Computed values

crystal	symmetry	system	observed	theory	bulk modulus B0 [GPa]
As4CLa4Ti	P-6m2	-	-	PET-OMat-S (machine-learned potential)	49
Hg2SeTe	R3m	-	-	LDA	51
Cd2SeTe	R3m	-	-	r2SCAN	45
InSe2Tl	I4/mcm	-	-	PBE	23
Al	-	-	bulk modulus = 76 GPa (polycrystal, average value)	revPBE+D3(BJ)	95
AlZr3	Pm-3n	-	-	PET-OMAD-S (machine-learned potential)	93
Nb2W3	I4/mmm	-	-	PET-OMAD-S (machine-learned potential)	228
Al5InP6	Pmm2	cell parameters taken from InAl5As6	-	PET-MAD-S 1.6 (machine-learned potential)	52
Ba2O6ReW	Fm-3m	-	-	CHGNet 0.3.0 (machine-learned potential)	139
NbMoN2	P3m1	-	-	MACE-MPA-0 (machine-learned potential)	187
AgCu2In	Pm	-	-	SevenNet-l3i5 (machine-learned potential)	99
LaNaO6Zr2	P4/mmm	-	-	PBEsol	168
CsLiWO4	F-43m	-	-	PBE	32
L21 Co2GaMn	-	-	-	LDA	243
zinc-blende GaAs	F-43m	-	bulk modulus = 75 GPa (cubic)	GFN1-xTB (tight binding)	56
C12HgLi	P6/mmm	-	-	GFN1-xTB (tight binding)	107